First-principles data

* hexagonal BaTiO3, V_Ba, 4f position, fractional coordinates 1/3, 2/3, 0.1, growth conditions that best promote this defect: r²SCAN with HSE06 band edges (remark: The perfect crystal gains by a distortion that a defect or a carrier set off in another calculation, so it is probably unstable at 0 K, and these numbers are for the undistorted form) defect formation energy at the valence band maximum (q = +2) 0.79 eV, defect formation energy at the valence band maximum (q = +1) 1.98 eV, defect formation energy at the valence band maximum (q = 0) 3.42 eV, defect formation energy at the valence band maximum (q = -2) 4.78 eV
* Sr2RhO4 (I4/mmm), (001) surface, outermost layer O, subsurface Sr: DFT-r2SCAN μ_loc (topmost Rh atoms) 0.57 Bohr magnetons
* Ru2Zn3Sn2 (Pnma), (001) surface, ending in Sn over Zn: DFT-r2SCAN surface energy σ 1.36 J m⁻²
* GdCu4In (F-43m), (111) surface, outermost layer In, subsurface Cu: DFT-r2SCAN E_vac − EF 4.59 eV